Within CCSD(T)//ωB97X-D3(BJ), the gas-phase EI fragmentation CH3 + e⁻ → [CH2]⁺ + H + 2e⁻ (remark: not checked against measurements) is found to have a thermochemical threshold energy at 0 K of 15.04 eV. the gas-phase dissociative ionization e⁻ + Ta(iPr)Cl4 → Ta(iPr)Cl3⁺ (rearranged) + Cl + 2 e⁻ was studied in ωB97M-V//ωB97X-D3(BJ) (remark: not checked against measurements), where its thermochemical threshold energy at 0 K equals 10.40 eV. Within PBE0-D3(BJ)//ωB97X-D3(BJ), the gas-phase dissociative electron attachment e⁻ + SnCl(OEt) → Sn(OEt) + Cl⁻ (remark: not checked against measurements) is found to have a thermochemical threshold energy at 0 K of 0.64 eV. the gas-phase dissociative electron attachment e⁻ + TeH(OEt) → TeH + OEt⁻ was studied in r2SCAN-D4//ωB97X-D3(BJ) (remark: not checked against measurements), where its thermochemical threshold energy at 0 K equals 0.32 eV. the gas-phase ion-pair formation e⁻ + ZrCl3(NHtBu) → ZrCl3⁻ + NHtBu⁺ (rearranged) + e⁻ was studied in PBE0-D3(BJ)//ωB97X-D3(BJ) (remark: not checked against measurements; a ground state's spin is unsure), where its thermochemical threshold energy at 0 K equals 7.74 eV. Within B2GP-PLYP-D3(BJ)//ωB97X-D3(BJ), the gas-phase dissociative ionization e⁻ + Se(SiMe3)F → SeF + SiMe3⁺ + 2 e⁻ (remark: not checked against measurements) is found to have a thermochemical threshold energy at 0 K of 9.50 eV. ion-pair production in the gas phase (e + BH(OH)2 → B(OH)2⁺ + H⁻ + e) was studied in CCSD(T)//ωB97X-D3(BJ) (remark: not checked against measurements), where its thermochemical threshold energy at 0 K equals 10.62 eV. the gas-phase dissociative ionization e⁻ + Cu(vtms) → Cu⁺ + SiMe3(vinyl) + 2 e⁻ (vtms: vinyltrimethylsilane) was studied in B2GP-PLYP-D3(BJ)//ωB97X-D3(BJ) (remark: not checked against measurements), where its thermochemical threshold energy at 0 K equals 8.24 eV. the gas-phase dissociative electron attachment e⁻ + InEt3 → InEt2⁻ + C2H5 was studied in PBE0-D3(BJ)//ωB97X-D3(BJ) (remark: not checked against measurements), where its thermochemical threshold energy at 0 K equals 1.12 eV. Within B2GP-PLYP-D3(BJ)//ωB97X-D3(BJ), the gas-phase dissociative ionization e⁻ + SiHCl2Br → SiCl2Br⁺ + H + 2 e⁻ (remark: not checked against measurements) is found to have a thermochemical threshold energy at 0 K of 11.48 eV. the ZrCl(NH2)⁺ + NH2⁻ channel in the electron-impact ion-pair dissociation of gas-phase ZrCl(NH2)2 was studied in ωB97M-V//ωB97X-D3(BJ) (remark: not checked against measurements), where its thermochemical threshold energy at 0 K equals 10.42 eV. the gas-phase dissociative electron attachment e⁻ + GaCl3(OMe2) → GaCl2(OMe2)⁻ (as loosely held pieces) + Cl was studied in B2GP-PLYP-D3(BJ)//ωB97X-D3(BJ) (remark: not checked against measurements), where its thermochemical threshold energy at 0 K equals 1.92 eV. the gas-phase ion-pair formation e⁻ + AlHMe → AlH⁺ + CH3⁻ + e⁻ was studied in CCSD(T)//ωB97X-D3(BJ) (remark: not checked against measurements), where its thermochemical threshold energy at 0 K equals 10.14 eV. Within PBE0-D3(BJ)//ωB97X-D3(BJ), the gas-phase dissociative ionization e⁻ + Si(nPr)(OMe) → Si(nPr) + OCH3⁺ (rearranged) + 2 e⁻ (remark: not checked against measurements) is found to have a thermochemical threshold energy at 0 K of 11.79 eV. the gas-phase ion-pair formation e⁻ + SnMe3Et → SnMe2Et⁺ + CH3⁻ + e⁻ was studied in PBE0-D3(BJ)//ωB97X-D3(BJ) (remark: not checked against measurements), where its thermochemical threshold energy at 0 K equals 9.17 eV. Within B2GP-PLYP-D3(BJ)//ωB97X-D3(BJ), the gas-phase dissociative electron attachment e⁻ + La(OH)2 → La(OH)⁻ + OH (remark: not checked against measurements; spin-contaminated) is found to have a thermochemical threshold energy at 0 K of 4.82 eV.